Computed values

We ran r2SCAN+rVV10 with HSE06 band edges on a Ba3W2O9(01-12) (R-3c)/HfO2(110) (Fm-3m) stack and found that its valence band offset (Ba3W2O9 relative to HfO2) is -1.10 eV and its conduction band offset (Ba3W2O9 relative to HfO2) is -1.61 eV.

When an AgLaOS(001) (P4/nmm)/ZnGa2Te4(100) (I-4) stack is calculated with r2SCAN+rVV10 with HSE06 band edges, the valence band offset (AgLaOS relative to ZnGa2Te4) is -0.306 eV and the conduction band offset (AgLaOS relative to ZnGa2Te4) is 0.548 eV.

When a PbZrO3(011) (Pbam)/MoTe2(0001) (P6_3/mmc) stack is calculated with r2SCAN+rVV10 with HSE06 band edges, the valence band offset (PbZrO3 relative to MoTe2) is -1.58 eV and the conduction band offset (PbZrO3 relative to MoTe2) is 0.748 eV.

We ran r2SCAN+rVV10 with HSE06 band edges on a BaO(100) (Fm-3m)/NaYS2(10-14) (R-3m) stack and found that its valence band offset (BaO relative to NaYS2) is -1.25 eV and its conduction band offset (BaO relative to NaYS2) is -1.20 eV.